First-principles data

Calculations on Ag$_{2}$CdF$_{4}$ (space group Cmmm) with r2SCAN yield a conduction-band effective mass along c of 0.48 m_0, a m$_{e}$* along b of 0.49 m_0 and an electron mass parallel to the a-axis of 0.53 m_0. Calculations on BaTeS$_{3}$ (space group Pna2$_{1}$) with r²SCAN+rVV10 yield an electron mass parallel to the a-axis of 0.50 m_0, a m$_{e}$* along b of 0.52 m_0 and a conduction-band effective mass along c of 0.82 m_0.